First-principles data

When AuRb2Br (R-3m, No. 166) is calculated with DFT-LDA, the harmonic mean of the directional hole effective masses is 2.696 mₑ. When Na2Ga2S2TeSe (Pm) is calculated with DFT (PBEsol), the harmonic mean of the directional hole effective masses is 0.616 mₑ.